Crystal	Symmetry	Case	Theory	Remark	Result
Ti2RuAu	P4/mmm	(110) surface, 6.4 Å film	r2SCAN+SOC	-	surface energy 1.80 J/m²
(001) LaAu₄ surface	I4/mmm, #139	4.8 Å film	r2SCAN+SOC	-	surface energy 0.90 J/m²
SrTa₄O₁₁	P6₃22, #182	Fe_Ta (site 2 of 2), 1 in 8	DFT-HSE06	doubtful	substitution energy 8.90 eV
Pt₂Cu	I4/mmm, #139	-	DFT-HSE06	-	density of states within about 0.2 eV of the Fermi level 0.738 states/eV per atom; mean Fermi velocity 5.280 10⁵ m/s